Simulation summary

1. HfRhSi [P6̄2m, hexagonal]: MACE-MPA-0 (machine-learned potential) K_0 191 GPa
2. CrGaS₂Br₂ [Pmm2, orthorhombic], Hg replacing Ga (Hg(Ga)), doped with 16.7% mercury: rev-vdW-DF2 cell parameter a 3.583 Å, length of lattice vector b 4.781 Å, unit-cell parameter c 8.075 Å, mean distance between the dopant and its 6 nearest neighbours 2.715 Å, atomic volume change ΔΩ/Ω_0 1.505 %